DFT results

Compound & Functional & Energy of formation [eV per atom] \\
\hline
Cr3Si-type Nb$_3$Sb & PBEsol & -0.34 \\